Simulation summary

r²SCAN+rVV10 predicts that Rb2MgSiS4 (I-42d) has a theoretical density of 3.00 g cm⁻³, an energy above the lowest-energy combination of other phases of 84 meV atom⁻¹ and an energy of cohesion of 3.91 eV atom⁻¹.

r²SCAN+U predicts that NiCoAl2O6 (R3) has a modulus of elasticity in shear of 130 GPa and a modulus of elasticity in tension of 328 GPa.

r2SCAN predicts that CaNi3Pt2 (#191) has a formation energy of -0.35 eV atom⁻¹.

r²SCAN+U gives KAgV2O6 (#5) (element: K) a calculated energy gap Eg of the framework with all K atoms removed of 0.27 eV.

r2SCAN gives Gd6O7NF (Cm) a theoretical density of 8.26 g cm⁻³, an energy above the lowest-energy combination of other phases of 61 meV atom⁻¹ and an energy of cohesion of 6.79 eV atom⁻¹.

r²SCAN+U gives ScUO3 (#62) a max. atomic moment of 2.38 μB, a volume magnetization μ0M of 0.00 T and an energy gain of the FM state over the most stable alternative spin configuration of -12 meV per magnetic atom.

r²SCAN+U predicts that BaCo2(PO4)2·H2O (#5) has a max. atomic moment of 2.60 μB, a volume magnetization μ0M of 0.00 T and an energy gain of the FM state over the most stable alternative spin configuration of -7 meV per magnetic atom.

r2SCAN predicts that LiOsMoO6 (#150) has a max. atomic moment of 0.87 μB, a volume magnetization μ0M of 0.00 T and an energy gain of the FM state over the most stable alternative spin configuration of -60 meV per magnetic atom.